Crystal; Space group; Functional; Remark; Transverse speed of sound in a polycrystal [km/s]; Elastic Debye temperature [K]
KAuO2; C2/m; GGA-PBEsol; -; 1.661; 218.1
BaSbAsBi; Cm; PET-OMat-S (machine-learned potential); -; 1.157; 118.1
Fe2 S3 Y1; No. 164; GGA-PBEsol; not the ground state; 2.488; 326.8
TlMgScI2Br4; C2; GGA-PBEsol; -; 1.203; 123.8
Au1 In1 Te2; No. 1; HSE06; -; 1.120; 115.2
Y2Mn2FeCoGe4; C222; PET-OMat-S (machine-learned potential); -; 2.747; 357.7
La1 Si5; No. 71; GGA-PBEsol; -; 3.363; 425.1
Cd1 La4 Ni1 O4; No. 65; HSE06; -; 1.651; 198.2
Al2 Cu3 O6 Sc1; No. 12; PET-MAD-S 1.6 (machine-learned potential); -; 3.891; 585.5
Hf8Ga2SiGe; P422; SevenNet-0 (machine-learned potential); -; 1.710; 213.3
Fr2 Na2 Se1 Te1; No. 74; PET-MAD-S 1.6 (machine-learned potential); -; 1.092; 108.2
Pb4 S3 Se1; No. 221; PET-OMAD-S (machine-learned potential); -; 1.767; 197.3